Simulation summary

Be6Ir2PtTi3 (Immm, No. 71) by r²SCAN -> bulk modulus 196 GPa
Sc3Tc8Y (P3m1, No. 156) by r²SCAN -> bulk modulus 193 GPa
Al2LiTi (I4/mmm, No. 139) by r²SCAN -> bulk modulus 75 GPa
La4O15TiV4 (C2/c, No. 15) by r²SCAN -> bulk modulus 186 GPa